## a Ga vacancy near the interface of SiO2 on the polar faces of Al0.25Ga0.75N, 0.8 Å into the Al0.25Ga0.75N from interface 1, the metal face, (0001), of Al0.25Ga0.75N against SiO2, at a site bonded to 3 N + 1 O
DFT (r2SCAN) results
remark: one site in one model; the defect moves or rebonds away from this site; includes a wider rearrangement of the stack; not converged with the cell's size; the same calculation in HSE06 missed its lab check
trap energy E_T − E_V for the +3/+2 transition, with respect to the Al0.25Ga0.75N valence band: 1.04 eV